KGaSiS4 in I-4, I-4 order with 33% unlike pairs
functional: SevenNet-l3i5 (machine-learned potential)
atomic volume: 27 Å³ per atom

RbNiO6I in P312, at 4.5 GPa
functional: revTPSS
atomic volume: 14 Å³ per atom

Pt<sub>2</sub>PuSi<sub>2</sub> in P4/nmm, under biaxial strain of +0.5% in the (001) plane
functional: PET-OMat-S (machine-learned potential)
remark: not the ground state
atomic volume: 18 Å³ per atom

PbCaTe<sub>2</sub> in P4/mmm
functional: HSE06
atomic volume: 34 Å³ per atom

Sc4CoPt2Pd in R-3m
functional: PBEsol
atomic volume: 17 Å³ per atom

AlZn<sub>2</sub>Ni in P6<sub>3</sub>/mmc
functional: PBEsol
atomic volume: 13 Å³ per atom

CuCoFe<sub>2</sub>B<sub>4</sub> in Imm2, uniaxial strain ε = -0.8% along [100]
functional: MACE-MPA-0 (machine-learned potential)
atomic volume: 8 Å³ per atom

Hf<sub>2</sub>S<sub>3</sub>Te in C2/m
functional: rev-vdW-DF2
atomic volume: 24 Å³ per atom

W<sub>2</sub>SrSe<sub>6</sub> in C2/m
functional: PET-MAD-S 1.6 (machine-learned potential)
atomic volume: 27 Å³ per atom

ScY<sub>2</sub>LaP<sub>4</sub> in Imma
functional: SOGGA11
atomic volume: 23 Å³ per atom

CsLaPb2O6 in P4/mmm
functional: PBEsol
atomic volume: 16 Å³ per atom

V3Cr4 in R-3, +1% uniaxial strain along [0001]
functional: MACE-MPA-0 (machine-learned potential)
atomic volume: 12 Å³ per atom